{"compound": "C16H14Br2CuN2O4", "space_group": "C2/c", "method": "r2SCAN+rVV10", "formation energy [eV/atom]": -0.1}
{"compound": "Y₂Pt₆Al", "space_group": "#12", "method": "r2SCAN", "elastic constant C46 [GPa]": -1.1}